Calculated properties

| compound | space group | system | functional | remark | substitution energy E_sub [eV] |
|---|---|---|---|---|---|
| MoReS3Te | #6 | Sb dopant on a Mo site (3-fold site), substitution level 1/4 | SOGGA | doubtful: it includes the strain energy of another functional's geometry | 3.34 |
| La2Au4ZnGa3 | P-4m2 | In substituting for Ga (5-fold site), 1 in 12 | hybrid DFT (HSE06) | - | 0.29 |
| L12 TiPt3 | #221 | Fe dopant on a Pt site, substitution level 1/24 | DFT (r2SCAN) | - | 0.71 |
| cadmium metagermanate perovskite | #62 | Ga dopant on a Ge site, substitution level 1/8 | DFT (r2SCAN) | - | 0.95 |
| TlCdZrF7 | #63 | In dopant on a Cd site, substitution level 1/4 | hybrid DFT (HSE06) | - | 1.25 |
| YNi3Zn2 | #65 | Ti dopant on an Y site, substitution level 1/6 | hybrid DFT (HSE06) | - | 1.61 |
| chalcopyrite MgSiP2 | I-42d | Ru substituting for Si, 1 in 10 | DFT (r2SCAN) | - | 1.41 |
| thortveitite-type scandium pyrosilicate | - | Rh dopant on a Sc site, substitution level 1/8 | DFT (PBEsol) | - | 8.57 |
| Ni5ZnP | #123 | Te dopant on a P site, substitution level 1/4 | DFT (PBEsol) | - | 2.72 |
| herzenbergite (stannous sulfide) | - | Cd dopant on a Sn site, substitution level 1/16 | SOGGA11 | doubtful: it includes the strain energy of another functional's geometry | 0.36 |
| Y2ScAlN4 | #12 | La dopant on an Y site, substitution level 1/8 | MACE-MPA-0 (machine-learned potential) | doubtful: the cells may differ in a second way, such as a distortion that only some of them made, so their differences needn't come from the stated change | 1.00 |
| Ag2VAsO6 | #2 | Ge dopant on an As site, substitution level 1/4 | DFT (PBEsol) | - | -0.16 |
| AlB2-type HfB2 | P6/mmm | Fe substituting for Hf, 1 in 8 | TM | doubtful: the run may have ended in a false, metastable or unconverged electronic or spin state | 4.62 |
| rubidium silver bismuth chloride (Rb2AgBiCl6) | #87 | Se dopant on a Cl site (4-fold site), substitution level 1/18 | DFT-LDA | doubtful: it includes the strain energy of another functional's geometry | 2.44 |
| Ba3W2O9 | #167 | Rb dopant on a Ba site, substitution level 1/6 | hybrid DFT (HSE06) | - | 4.79 |
| Ga7AlSb8 | #38 | Zn dopant on a Ga site (site 3 of 4), substitution level 1/14 | r2SCAN+SOC | doubtful: it includes the strain energy of another functional's geometry | 0.28 |
| Ge2N2O | #36 | Se dopant on a N site, substitution level 1/16 | PET-MAD-S 1.6 (machine-learned potential) | - | 1.89 |
| Al8PAs3Sb4 | #6 | In dopant on an Al site (site 7 of 8), substitution level 1/16 | r2SCAN+D3(BJ)-ATM | - | 0.41 |
| CaHf2Ir2 | #139 | Zr dopant on a Hf site, substitution level 1/10 | PET-OMat-S (machine-learned potential) | - | 0.17 |
| RbCu2Br3 | #63 | S dopant on a Br site (4-fold site), substitution level 1/12 | WC | doubtful: it includes the strain energy of another functional's geometry | 0.37 |
| Ta2VO6 | #136 | Ag dopant on a Ta site, substitution level 1/8 | mBEEF | not the ground state; doubtful: it includes the strain energy of another functional's geometry | 5.94 |
| Ti2Sn | #194 | Lu dopant on a Ti site (11-fold site), substitution level 1/24 | MACE-MPA-0 (machine-learned potential) | - | 0.65 |
| HfZrSbAs | #186 | Nb dopant on a Zr site, substitution level 1/8 | mBEEF | doubtful: it includes the strain energy of another functional's geometry | 1.52 |
| L12 TaCo3 | Pm-3m | Re substituting for Ta, 1 in 8 | DFT (PBEsol) | - | 0.85 |
| Mg3Pd4Al2 | #164 | Ag dopant on a Pd site (8-fold site), substitution level 1/16 | PET-OMat-S (machine-learned potential) | - | 1.36 |
| pyrite-type GeN2 | Pa-3 | Au substituting for Ge, 1 in 8 | SevenNet-l3i5+D3(BJ) (machine-learned potential) | - | 2.94 |
| Rh6B2Sn3Bi2 | #189 | Ag dopant on a Rh site, substitution level 1/12 | hybrid DFT (HSE06) | doubtful: it includes the strain energy of another functional's geometry | 2.24 |
| Au5Cu6Zn | #71 | Hg dopant on an Au site (site 2 of 3), substitution level 1/15 | hybrid DFT (HSE06) | doubtful: it includes the strain energy of another functional's geometry | 0.33 |
| AsO2 | - | P substituting for O (site 1 of 3) in a sheet, 1 in 16 | DFT (PBEsol) | - | 3.44 |
| SrMg2InSn | #107 | La dopant on a Sr site, substitution level 1/9 | r2SCAN+SOC | doubtful: it includes the strain energy of another functional's geometry | -0.10 |
| alpha-Cr5Al8 | #160 | Sn dopant on an Al site (next to 9 Al and 3 Cr), substitution level 1/16 | AM05 | doubtful: it includes the strain energy of another functional's geometry | 1.85 |
| Li8Pb3 | #12 | Cd dopant on a Pb site (14-fold site), substitution level 1/9 | DFT (r2SCAN) | - | 0.63 |